compound & system & theory & remark & result \\
\hline
α-cristobalite SiO$_2$(101) surface with 4.9 single silanols/nm² & etch step (*O)3Si(NH2) + H2O(g) → (*O)3Si(OH) + NH3(g) (H2O replacing NH2), 1.63 nm² surface cell & r2SCAN+rVV10 & - & length of the newly formed Si–O bond in the product 1.61 Å \\
MoS$_2$ monolayer & one impact of a neutral 25 eV Ar atom, incident along the normal, aimed at a point 0.1 Å from the highest Mo atom, on a line that passes 1.77 Å from S at the top and 1.80 Å from S at the top, slab at 0 K, at the moment of the greatest force on the projectile & PBEsol on r2SCAN geometries & not checked against measurements; one trajectory, not a mean & PE vs. resting slab + distant projectile 16.02 eV \\
clean Ru(0001) & reaction [C4H9N]H* + Ru(EtCp)2 → [C4H9N]Ru(EtCp)* + EtCpH (Ru(EtCp)2 = bis(ethylcyclopentadienyl)ruthenium) at a full inhibitor layer of butylamine (bound by BuNH2 → C4H10N* + ½ H2; 2.5 per nm²), 1.57 nm² supercell & r2SCAN+rVV10 & an unconfirmed saddle & TS bond length of the reacting H–C pair 1.27 Å; TS bond length of the reacting Ru–N pair 2.07 Å; TS bond length of the reacting N–H pair 1.47 Å; r$_{TS}$(Ru–C), shortest of 5 reacting contacts 2.15 Å; reacting Ru-C distance at the transition state, longest of 5 3.06 Å \\
dissociation of adsorbed HCOOH into adsorbed CHOH and O on F-precovered Ir(111) (11.6 F atoms per nm²) & surface cell area 1.03 nm² & r2SCAN+rVV10//rev-vdW-DF2 & the same calculation in rev-vdW-DF2 missed its lab check on clean surfaces' barriers & activation barrier relative to the adsorbed reactant 1.89 eV; activation energy of the reverse reaction from the separately adsorbed products 1.51 eV; transition-state energy relative to that on the clean surface, both referenced to the gas phase -0.14 eV \\
gaseous Ti(iPr)(OMe)3 & name: isopropyltrimethoxotitanium & ωB97M-V without VV10//ωB97X-D3(BJ) & - & magnitude of the dipole moment 1.37 D \\
cyclo[CCHCHCHCH]* → CHCHCHCCH* on the Al-terminated (100) slab of RuAl & - & harmonic transition-state theory on r2SCAN+rVV10//rev-vdW-DF2 & the same calculation in rev-vdW-DF2 missed its lab check on barriers & 200 °C forward rate constant, log10(k/s⁻¹) -7.6; 300 °C forward rate constant, log10(k/s⁻¹) -4.0; 400 °C forward rate constant, log10(k/s⁻¹) -1.4; log10 of the reverse rate constant in s⁻¹ at 300 °C 2.4 \\
bare TiN(100) & reaction [C2H2N3]* + MoO2Cl2 → Cl* + [C2H2N3]MoO2Cl* at a full inhibitor layer of 1,2,4-triazole (bound by triazole → C2H2N3* + ½ H2; 5.6 per nm²), 1.78 nm² cell & rev-vdW-DF2//r2SCAN+rVV10 & not checked against measurements; from a constrained structure, not a true saddle & apparent activation energy relative to the separated reactants 3.84 eV \\
reaction Al(C2H5)3* + Ti(N(CH3)2)2Cl2* → Al(C2H5)3Cl* + Ti(N(CH3)2)2Cl* on Al-terminated Al3Ti(110) & - & harmonic transition-state theory on r2SCAN+rVV10//rev-vdW-DF2 & the same calculation in rev-vdW-DF2 missed its lab check on barriers; the program warned about an electronic state; close to its periodic image, so may depend on the cell's size; a lower path, on which other bonds change too, may exist; a reactant or product has no intact minimum & 300 °C reverse rate constant per site at unit coverages, log10(k/s⁻¹) 1.9 \\